First-principles data

compound; system; method; remark; A_iso(¹⁷⁷Hf) [MHz]; ¹⁷⁷Hf anisotropic hyperfine parameter b (A∥ = a + 2b) [MHz]
monoclinic HfO2; lithium-for-hafnium substitution, charge -2, spin 1/2, about C1 symmetry, nucleus: Hf with 7 O at 2.04 to 2.26 Å, 4.76 Å from the atom with the most spin; PBEsol on HSE06 geometries; "this charge is never the stable one; the isotropic part lacks core polarization"; -0.15; 0.69